First-principles data

3C-SiC in F-43m, substitutional copper impurity at the silicon site (Cu_Si), 3C polytype, charge -1, spin 1, about C3v symmetry, nucleus: C with 4 Si at 1.88 to 1.90 Å, 4.77 Å from the atom with the most spin, mean of 6 alike | r2SCAN on HSE06 geometries (remark: in a test radical the isotropic part was over 25% off the all-electron value) | isotropic ¹³C hyperfine coupling constant 7.77 MHz | ¹³C anisotropic hyperfine parameter b (A∥ = a + 2b) 1.80 MHz